DFT results

Au$_{4}$Cu$_{2}$Zn$_{3}$ (C2/m) was studied in vdW-DF3-opt1, where its density of states within about 0.4 eV of the Fermi level equals 0.271 states/eV per atom. Within TASK, Mg$_{5}$Au$_{3}$ (I4/mcm) is found to have a density of states within about 0.4 eV of the Fermi level of 0.235 states/eV per atom.